{"formula": "Na5NpO6", "sg": "C2/m", "xc": "r²SCAN + SOC", "remark": "The undoped crystal's own electrons and holes change the coefficient by 10 μV/K or more up to 10¹⁹ per cm³ at 900 K, and the second set's often at heavier doping and lower temperature too. Those values hang on the gap, and on giving electrons and holes the same relaxation time. r2SCAN usually makes a gap too narrow. HSE06 gives these bands a gap of 2.94 eV; The holes are so heavy that they may hop rather than move in bands, which the calculation assumes", "undoped Seebeck coefficient along the best-conducting direction at 600 K [μV K⁻¹]": 1063, "undoped Seebeck coefficient along the best-conducting direction at 900 K [μV K⁻¹]": 729, "intrinsic S at T = 600 K along the principal axis with the second-largest σ [μV K⁻¹]": 1081, "intrinsic S at T = 900 K along the principal axis with the second-largest σ [μV K⁻¹]": 739, "undoped Seebeck coefficient along the third-best conducting direction at 600 K [μV K⁻¹]": 1099, "undoped Seebeck coefficient along the third-best conducting direction at 900 K [μV K⁻¹]": 782}
{"formula": "Gd2GeO5", "sg": "Pnma", "xc": "DFT (r2SCAN)", "highest phonon frequency ω_max [cm⁻¹]": 824, "highest zone-center longitudinal optical phonon frequency [cm⁻¹]": 824, "phonon band centre [cm⁻¹]": 340, "Debye temp. (from avg. phonon frequency) [K]": 653, "largest phonon DOS gap [cm⁻¹]": 36, "E_ZPE [meV/atom]": 63.3}